{"compound": "Y2MgPd3", "space_group": "P4/mmm", "method": "Meep, on r2SCAN", "extinction ratio of the wire grid at 365 nm [dB]": 16.7, "WGP transmittance at 365 nm [%]": 63}
{"compound": "schafarzikite-type zinc antimonite", "method": "AMSET without the carriers' screening of phonons (r2SCAN's bands fitted to HSE06's, with spin-orbit coupling)", "μn at 900 K from AMSET [cm²/Vs]": 1, "maximum n-type power factor at 900 K (AMSET) [μW/(cm K²)]": 4.6, "S (AMSET, ne = 10¹⁹ cm⁻³, T = 900 K) [μV K⁻¹]": -539, "peak dimensionless figure of merit for electron carriers at 900 K with an assumed phonon thermal conductivity κph": 0.33, "AMSET electron mobility along the second-best axis at 900 K [cm²/Vs]": 0.0, "polar optical phonon scattering rate of electrons in the pure crystal at 900 K [per ps]": 732.9}